Q: What does RPBE give for interstitial H at the coincidence interface of C54 TiSi2(001) with N-terminated wurtzite AlN(000-1) (one solute in every 0.79 nm², 4:9 surface cells coincident, 0.1° twist, AlN lattice strained by 2.5% and 1.9%, axes ordered from a (shortest) to c (longest)) (remark: the same calculation in r2SCAN missed its lab check; an idealized interface, with no sites tried inside the AlN; on the faces it's nearly two separate defects; the conductor would break within itself first; the fracture surfaces are metastable; includes a transfer of charge that parted faces wouldn't have)?
A: The Rice-Wang change in work of separation per solute atom, solute on the AlN fracture surface (negative if embrittling) is -2.20 eV.

Q: What does RPBE give for Pd at the coincidence interface of Cu(001) with TiN(001) (one solute atom per 0.83 nm², matched at 13:9 surface cells, rotated by 33.7°, TiN strained by 1.5% and 1.5%) (remark: the same calculation in r2SCAN missed its lab check; an idealized interface, with no sites tried inside the TiN)?
A: The Rice-Wang change in work of separation per solute atom, solute on the TiN fracture surface (negative if embrittling) is 1.80 eV.